| formula | space group | functional | N_v*K* (electrons, G_0W_0) | m_e* (G0W0, lightest direction) [m0] | electron effective mass m* from one-shot GW along the axis of largest mass [m0] | assured electron complexity factor (G0W0) | assured m*_DOS,e (G₀W₀) [m0] |
|---|---|---|---|---|---|---|---|
| Bi12TiO20 | I23 | G0W0@r2SCAN | 2.1 | 1.00 | 1.00 | 2.1 | 1.67 |